compound	case	method	remark	total ionisation cross section σ_ion for 10 eV electrons [Å²]	total ionisation cross section σ_ion for 12 eV electrons [Å²]	total ionisation cross section σ_ion for 15 eV electrons [Å²]	total ionisation cross section σ_ion for 20 eV electrons [Å²]	total ionisation cross section σ_ion for 30 eV electrons [Å²]	total ionisation cross section σ_ion for 50 eV electrons [Å²]
gaseous Te(SiH3)2	name: bis(silyl)tellurium	binary-encounter-Bethe (BEB) theory on G0W0 levels//ωB97X-D3(BJ)	not checked against measurements	0.502	1.64	4.18	8.12	12.9	15.2